formula	symmetry	case	theory	remark	result
alpha-GaN	-	Bi$_{\mathrm{Ga}}$, charge state +2, free-carrier scattering neglected, defect concentration 1 × 10²⁰ cm⁻³, directionally averaged	PBEsol (partly with r2SCAN force constants) + T-matrix and Boltzmann transport	the same calculation in r2SCAN missed its lab check on dopants that give free carriers; from a small supercell, whose images affect the defect strongly	lattice thermal conductivity κ$_{L}$ at 300 K in the mass-only approximation for defect scattering 101 W m-1 K-1
wurtzite AlN	P63mc	interstitial Mg, neutral, averaged over directions	HSE06 (partly with r2SCAN force constants) + T-matrix and Boltzmann transport	the same calculation in r2SCAN missed its lab check	lattice thermal conductivity at 300 K for a defect concentration of 1 × 10¹⁷ cm⁻³ 339 W m-1 K-1; κ$_{lat}$(300 K) at a defect concentration of 1×10¹⁸ cm⁻³ 327 W m-1 K-1; lattice thermal conductivity at 300 K for a defect concentration of 1 × 10¹⁹ cm⁻³ 257 W m-1 K-1; phononic thermal conductivity at 300 K with 1 × 10²⁰ defects per cubic centimeter 123 W m-1 K-1; κ$_{L}$ at 300 K with 1 × 10²¹ defects/cm³ 43.6 W m-1 K-1
4H-SiC	No. 186	Cd$_{\mathrm{Si}}$, polytype 4H, Si h-site, defect charge +1, spin 2S = 3, no carrier-phonon scattering, orientational average	r2SCAN + T-matrix and Boltzmann transport	this method missed its lab check on dopants that give free carriers; the defect's scattering is probably a little low; leaves out scattering by the defect's spin or reorientation; rough, as it's largely extrapolated to long waves	κ$_{L}$ at 300 K with 1 × 10²¹ defects/cm³ 50.0 W m-1 K-1
beta-Ga$_{2}$O$_{3}$	-	Pd$_{\mathrm{Ga}}$, 1×10²⁰ cm⁻³ defects of charge +1 on octahedral gallium sites, free-carrier scattering omitted, a axis longest and b shortest	r2SCAN + T-matrix and Boltzmann transport	this method missed its lab check on dopants that give free carriers; the defect's scattering is probably a little low	κ$_{L}$ along a at 300 K 13.7 W m-1 K-1; lattice contribution to the thermal conductivity along [010] at 300 K 21.9 W m-1 K-1; lattice thermal conductivity perpendicular to the ab plane at 300 K 17.6 W m-1 K-1
zinc-blende boron phosphide	-	substitutional Cu on the B site, charge -2, no free-carrier scattering, 1e20 defects/cm³	r2SCAN + T-matrix and Boltzmann transport	this method missed its lab check on dopants that give free carriers	lattice thermal conductivity κ$_{L}$ at 300 K in the mass-only approximation for defect scattering 186 W m-1 K-1; phonon thermal conductivity at 300 K with defect-induced force-constant changes but no mass difference 269 W m-1 K-1
sphalerite ZnTe	-	Si$_{\mathrm{Te}}$, q = -2, without phonon-carrier scattering	r2SCAN + T-matrix and Boltzmann transport	this method missed its lab check on dopants that give free carriers; the defect's scattering is probably a little low; the change in the bonds probably reaches beyond the atoms calculated	lattice thermal conductivity at 300 K for a defect concentration of 1 × 10¹⁷ cm⁻³ 18.1 W m-1 K-1; κ$_{lat}$(300 K) at a defect concentration of 1×10¹⁸ cm⁻³ 18.0 W m-1 K-1; lattice thermal conductivity at 300 K for a defect concentration of 1 × 10¹⁹ cm⁻³ 17.4 W m-1 K-1; phononic thermal conductivity at 300 K with 1 × 10²⁰ defects per cubic centimeter 13.9 W m-1 K-1; κ$_{L}$ at 300 K with 1 × 10²¹ defects/cm³ 6.59 W m-1 K-1
ZnInGaO4	R3m	Co on Zn's site, ordered model, neutral, 3 unpaired electrons, 1e20 defects/cm³, averaged over directions	PBEsol (partly with r2SCAN force constants) + T-matrix and Boltzmann transport	the same calculation in r2SCAN missed its lab check; leaves out scattering by the defect's spin or reorientation; the real, disordered material conducts heat much less well; sensitive to a small gap between the defect's levels	LTC at 300 K with a 20 nm boundary MFP 5.40 W m-1 K-1; LTC at 300 K with a 100 nm boundary MFP 9.65 W m-1 K-1; LTC at 300 K with a 1000 nm boundary MFP 16.2 W m-1 K-1
wurtzite ZnO	No. 186	N$_{\mathrm{i}}$, q = +1, S = 2/2, without phonon–carrier scattering, orientational average	PBEsol (partly with r2SCAN force constants) + T-matrix and Boltzmann transport	the same calculation in r2SCAN missed its lab check on dopants that give free carriers; the defect's scattering is probably a little low; leaves out scattering by the defect's spin or reorientation; from a small supercell, whose images affect the defect strongly	lattice thermal conductivity at 300 K for a defect concentration of 1 × 10¹⁷ cm⁻³ 46.4 W m-1 K-1; κ$_{lat}$(300 K) at a defect concentration of 1×10¹⁸ cm⁻³ 46.2 W m-1 K-1; lattice thermal conductivity at 300 K for a defect concentration of 1 × 10¹⁹ cm⁻³ 44.6 W m-1 K-1; phononic thermal conductivity at 300 K with 1 × 10²⁰ defects per cubic centimeter 35.4 W m-1 K-1; κ$_{L}$ at 300 K with 1 × 10²¹ defects/cm³ 18.0 W m-1 K-1
c-In$_{2}$O$_{3}$	-	P$_{\mathrm{O}}$, q = +3, off-site relaxation to a geometry resembling P_i + neighboring vacancy, w/o free-carrier scattering	HSE06 (partly with r2SCAN force constants) + T-matrix and Boltzmann transport	the same calculation in r2SCAN missed its lab check on dopants that give free carriers; the defect's scattering is probably a little low; rough, as it's largely extrapolated to long waves	κ$_{L}$ at 300 K with 1 × 10²¹ defects/cm³ 3.70 W m-1 K-1
zinc-blende InAs	F-43m	Sn on As's site, charge +1, 2 unpaired electrons, no free-carrier scattering	PBEsol (partly with r2SCAN force constants) + T-matrix and Boltzmann transport	the same calculation in r2SCAN missed its lab check on dopants that give free carriers; the defect's scattering is probably a little low; leaves out scattering by the defect's spin or reorientation; rough, as its electronic state depends on the k-points; the host's gap nearly or wholly closes in this functional	lattice thermal conductivity at 300 K for a defect concentration of 1 × 10¹⁷ cm⁻³ 20.8 W m-1 K-1; κ$_{lat}$(300 K) at a defect concentration of 1×10¹⁸ cm⁻³ 20.4 W m-1 K-1; lattice thermal conductivity at 300 K for a defect concentration of 1 × 10¹⁹ cm⁻³ 17.8 W m-1 K-1; phononic thermal conductivity at 300 K with 1 × 10²⁰ defects per cubic centimeter 11.1 W m-1 K-1; κ$_{L}$ at 300 K with 1 × 10²¹ defects/cm³ 5.13 W m-1 K-1